1. Cr₆LaS₈ [R3̄], sulfur-site selenium (3-fold site), sublattice concentration 1/16: DFT (r2SCAN) N(E) within ~0.4 eV of E_F 0.407 states/eV per atom